Computed values

Task: estimate the DFT (r2SCAN) result for TlPuO (space group P4/nmm).
Answer: magnetic moment 1.69 μB/atom

Q: What does DFT (r2SCAN) give for CoNi3 (space group P4/mmm)?
A: The magnetic moment is 1.00 μB/atom.
In experiments on Co0.25Ni0.75 (alloy, fcc, Fm-3m), the saturation moment per atom is 0.876 μB (298 K).

Q: What does DFT (r2SCAN) give for TiVFe4 (space group F-43m)?
A: The magnetic moment is 0.93 μB/atom.

Q: What does DFT (r2SCAN) give for Y5MgIn3 (space group P63/mcm)?
A: The magnetic moment is 0.12 μB/atom.

Q: What does r2SCAN+U give for Na3Tl3PuBr8 (space group R-3m)?
A: The magnetic moment is 0.00 μB/atom.

Q: What does r2SCAN+U+rVV10 give for FeGaCl5 (space group C2/c)?
A: The magnetic moment is 0.00 μB/atom.

Q: What does r2SCAN+U give for K3Pu(PO4)2 (space group P21/m)?
A: The magnetic moment is 0.36 μB/atom.

Q: What does DFT (r2SCAN) give for U2Np3TaN6 (space group C2/m)?
A: The magnetic moment is 0.72 μB/atom.

Q: What does DFT (r2SCAN) give for Ca2PaH8 (space group Immm)?
A: The magnetic moment is 0.09 μB/atom.

Task: estimate the DFT (r2SCAN) result for Cr5Se8 (space group C2/m).
Answer: magnetic moment 1.08 μB/atom

Q: What does DFT (r2SCAN) give for HfIrIn (space group P-62m)?
A: The magnetic moment is 0.02 μB/atom.

Task: estimate the r2SCAN+U result for Rb3AcNp2O9 (space group P-3m1).
Answer: magnetic moment 0.00 μB/atom

Task: estimate the DFT (r2SCAN) result for MnPd5Ag2 (space group I4/mmm).
Answer: magnetic moment 0.64 μB/atom

Task: estimate the r2SCAN+U+rVV10 result for Mg4NiO4(OH)2 (space group P-3m1).
Answer: magnetic moment 0.15 μB/atom

Task: estimate the DFT (r2SCAN) result for Na2Cu2PoO6 (space group C2/m).
Answer: magnetic moment 0.00 μB/atom

Task: estimate the r2SCAN+rVV10 result for Rb3YPu2Te6 (space group C2/m).
Answer: magnetic moment 0.00 μB/atom

Q: What does r2SCAN+rVV10 give for VPoS2 (space group C2/m)?
A: The magnetic moment is 0.28 μB/atom.

Task: estimate the r2SCAN+U result for Li2CaNpCl8 (space group P-1).
Answer: magnetic moment 0.25 μB/atom

Task: estimate the DFT (r2SCAN) result for Ti8Co3Ag (space group P4/mmm).
Answer: magnetic moment 0.14 μB/atom

Task: estimate the DFT (r2SCAN) result for Ce2Re3Si5 (space group P4/mnc).
Answer: magnetic moment 0.00 μB/atom

Task: estimate the r2SCAN+U result for Tl2U3SbO12 (space group C2/m).
Answer: magnetic moment 0.06 μB/atom

Q: What does DFT (r2SCAN) give for Mn3Pd4Al (space group I4/mmm)?
A: The magnetic moment is 0.57 μB/atom.

Q: What does DFT (r2SCAN) give for Na5Ce3S8 (space group R-3m)?
A: The magnetic moment is 0.00 μB/atom.

Q: What does r2SCAN+U give for Ag4Co2F9 (space group C2/c)?
A: The magnetic moment is 0.47 μB/atom.